Ta2Mn3Ir (R-3m) by r²SCAN → absolute local spin moment on Mn including SOC 2.94 μB
triclinic Na5H29I2O24 (#2) by HSE06 → calculated band gap 3.89 eV
monoclinic K2Zn2TeO6 (#12) by r2SCAN shifted to the HSE06 gap → long-wavelength refractive index 1.76, electronic part of the relative permittivity (εel) 3.11, refractive index n (λ = 589 nm) 1.79, double refraction at long wavelengths 0.064, refractive-index anisotropy at 589 nm 0.068, Abbe value 45
SrLaCuSe2S (Cmcm) by r2SCAN+rVV10 → Cu–S nearest-neighbor distance 2.45 Å, Cu–Se nearest-neighbor distance 2.46 Å, La–S nearest-neighbor distance 2.87 Å, Sr–S nearest-neighbor distance 3.03 Å